Calculated properties

According to DFT-LDA, orthorhombic PbH4 [Cmcm, #63] (at the lattice parameters of SnH4) has a mean density of states in a window of roughly ±0.2 eV centred on E_F of 0.129 states/eV per atom.